First-principles data

crystal & space group & system & functional & remark & result & measured \\
\hline
L10 CoNi & P4/mmm & (110) surface, 8.6 Å film & SevenNet-l3i5 (machine-learned potential) & - & surface energy 2.60 J/m² & - \\
sodium magnesium zirconium selenide (Na2MgZrSe4) & P2/m, monoclinic & neutral antisite Na on the Zr sublattice, 32-atom cell & r2SCAN & - & mean outward shift of the defect site's first shell of neighbours 0.187 Å; largest shift of a host atom 0.213 Å & - \\
Hf6Zr2CN7 & Pmmm & - & r2SCAN & - & lattice constant a 4.555 Å; lattice constant b 4.557 Å; lattice constant c 9.114 Å & - \\
GaAlSe3 & Cmc21 & sheet, 3 layers & HISS+SOC & - & ionization energy 6.84 eV & - \\
Nb5W2 intermetallic & I4/mmm, tetragonal & (100)-oriented surface, 8.0 Å film & r2SCAN+SOC & - & density of states within about 0.2 eV of the Fermi level 0.925 states/eV per atom & - \\
orthorhombic KCN & Pmmn, orthorhombic & - & r2SCAN+rVV10 & doubtful: it includes the strain energy of another functional's geometry & formation energy -0.42 eV per atom & KCN (Fm-3m): formation enthalpy = -113 kJ/mol (298 K) \\
cadmium mercury telluride (Cd3Hg2Te5) & Cm, monoclinic & S substitutional on Te (next to 4 Cd), 1 in 15 & PBEsol & - & substitution energy -0.33 eV & - \\
Ca2AgAl7 intermetallic & P4mm, tetragonal & neutral missing Ag atom, 40-atom cell, from the pure elements & LDA & doubtful: it includes the strain energy of another functional's geometry & formation energy 1.60 eV & - \\
Fr4OCl2 & - & film with its surfaces parallel to the (100) planes, about 14 Å thick (on the ordered crystal's own axes) & HISS+SOC & - & ionization energy 3.12 eV & - \\
barium scandium tantalum oxide (Ba3Sc2TaO9) & P-3m1, trigonal & neutral missing Sc atom, 30-atom cell, from the pure elements & r2SCAN+SOC & - & formation energy 15.62 eV & - \\
Ba2SiS4 & P2_1/m, monoclinic & neutral interstitial Li, 28-atom cell, from the pure elements & r2SCAN+D3(BJ)-ATM & - & formation energy 0.81 eV & - \\
AuCu8 intermetallic & I4/mmm, tetragonal & - & HSE06 & - & theoretical band gap 0.00 eV & - \\